Calculated properties

| formula | symmetry | case | functional | remark | result |
|---|---|---|---|---|---|
| Ga₃PtBa | C2/c | gallium-site lithium (5-fold site), 1 in 18 | hybrid DFT (HSE06) | - | density of states N(E) averaged over approximately E_F ± 0.4 eV 0.359 states/eV per atom |
| Ta2V2GeSi | P4mm | In substituting for Ge, 1 in 4 | DFT (r2SCAN) | - | density of states N(E) averaged over approximately E_F ± 0.4 eV 0.489 states/eV per atom |
| Sr2Au2Al | Fdd2 | (100) surface, 5.4 Å film | DFT-LDA | doubtful: it includes the strain energy of another functional's geometry | surface formation energy 1.06 J m-2 |
| CrNb₂Ti₈Sb₅ | C2 | - | r2SCAN+rVV10+SOC | - | density of states N(E) averaged over approximately E_F ± 0.4 eV 0.797 states/eV per atom |
| PdRu₃Zr₂Si₃ (010) | Amm2 | 21.7 Å film | optPBE-vdW | - | work function 3.94 eV |
| Ag₄CaP₂ | P4₂/mnm | - | optB88-vdW | - | calculated band gap E_g 0.00 eV |
| anti-Ruddlesden-Popper Na₄OI₂ (100) | - | 9.3 Å film | DFT (PBEsol) | - | electron affinity χ 2.28 eV |
| Gd3CuSnS7 | P63 | - | DFT (PBEsol) | - | maximum site-projected spin moment 6.919 μ_B |